First-principles data

| Formula | Space group | Method | Volume [Å³ per atom] |
|---|---|---|---|
| orthorhombic PbLi₂GeSe₂S₂ | Fmm2, #42 | LDA | 20.9 |